Calculated properties

Q: What does vdW-DF-cx give for BiPoF in R-3m?
A: The V/N is 26.9 A^3/atom.